First-principles data

According to DFT-r2SCAN, trigonal SnB$_2$O$_3$F$_2$ [P31m] has a B–F nearest-neighbor distance of 1.41 angstrom, a B–O nearest-neighbor distance of 1.47 angstrom and a Sn–O nearest-neighbor distance of 2.27 angstrom.
According to DFT-r2SCAN, cubic Pd$_3$TlO$_4$ [Fm-3m] has a Pd–O nearest-neighbor distance of 2.01 angstrom, a Tl–O nearest-neighbor distance of 2.36 angstrom and a Tl–Pd nearest-neighbor distance of 3.40 angstrom.
According to DFT-r2SCAN, weberite-type Ag$_2$Te$_2$O$_7$ has a Te–O nearest-neighbor distance of 1.86 angstrom and an Ag–O nearest-neighbor distance of 2.31 angstrom.
At the DFT-r2SCAN level, monoclinic Nb$_3$O$_7$F [Cm] shows a Nb–O nearest-neighbor distance of 1.78 angstrom and a Nb–F nearest-neighbor distance of 2.12 angstrom.